Simulation summary

Crystal, Space group, Functional, Result
Ba2MnPtO6, P-3m1, r2SCAN+U, number of 5p electrons per barium atom in filled states 5.9; centroid of the occupied Ba 5p PDOS (E_VBM = 0) -11.37 eV; number of 3d electrons per manganese atom in filled states 4.8; centroid of the occupied Mn 3d PDOS (E_VBM = 0) -3.92 eV; number of 5d electrons per platinum atom in filled states 7.6; centroid of the occupied Pt 5d PDOS (E_VBM = 0) -3.72 eV
C3H9AlO9, R-3, r2SCAN+rVV10, number of 2p electrons per oxygen atom in filled states 4.8; centroid of the occupied O 2p PDOS (E_VBM = 0) -3.15 eV
Y2PdCu, P21/m, r2SCAN, "number of 4d electrons per yttrium atom in filled states 2.0; yttrium 4d band centre (filled states only, Fermi level at zero) -2.04 eV; number of 4d electrons per palladium atom in filled states 9.3; palladium 4d band centre (filled states only, Fermi level at zero) -3.58 eV; number of 3d electrons per copper atom in filled states 9.7; copper 3d band centre (filled states only, Fermi level at zero) -3.26 eV"
C12H8N2O6S, P21, r2SCAN+rVV10, number of 2p electrons per carbon atom in filled states 2.8; centroid of the occupied C 2p PDOS (E_VBM = 0) -4.22 eV; number of 1s electrons per hydrogen atom in filled states 0.7; centroid of the occupied H 1s PDOS (E_VBM = 0) -5.19 eV; number of 2p electrons per oxygen atom in filled states 4.5; centroid of the occupied O 2p PDOS (E_VBM = 0) -3.09 eV
NbZn, P4/mmm, r2SCAN, "number of 4d electrons per niobium atom in filled states 4.7; niobium 4d band centre (filled states only, Fermi level at zero) -1.99 eV; number of 3d electrons per zinc atom in filled states 9.9; zinc 3d band centre (filled states only, Fermi level at zero) -7.31 eV"
Y2Rh2CuSi3, Amm2, r2SCAN, "number of 3p electrons per silicon atom in filled states 3.0; silicon 3p band centre (filled states only, Fermi level at zero) -3.51 eV"
Ba3Fe2O5Br2, I213, r2SCAN+U, number of 5p electrons per barium atom in filled states 5.9; centroid of the occupied Ba 5p PDOS (E_VBM = 0) -11.36 eV; number of 3d electrons per iron atom in filled states 5.8; centroid of the occupied Fe 3d PDOS (E_VBM = 0) -4.74 eV; number of 2p electrons per oxygen atom in filled states 5.3; centroid of the occupied O 2p PDOS (E_VBM = 0) -2.08 eV
Ba6AgBi2I3, C2/m, r2SCAN+rVV10, "number of 6p electrons per bismuth atom in filled states 5.0; bismuth 6p band centre (filled states only, Fermi level at zero) -1.80 eV; number of 5p electrons per iodine atom in filled states 5.7; iodine 5p band centre (filled states only, Fermi level at zero) -5.20 eV"